Formula, System, Theory, Scissile Rh–F bond distance [Å], Mayer bond order for the rhodium–fluorine bond that undergoes cleavage in the reaction, Scissile H–O bond distance [Å], Mayer bond order for the hydrogen–oxygen bond that undergoes cleavage in the reaction, Rh–O separation for the bond created by the reaction [Å], Mayer bond order for the rhodium–oxygen bond established in the course of the reaction
reactant complex (RC) of the protolysis RhF6(g) + CH3OH(g) → Rh(CH3O)F5(g) + HF(g), S = 3/2, ωB97X-D3(BJ), 2.04, 0.39, 1.30, 0.40, 3.71, 0.00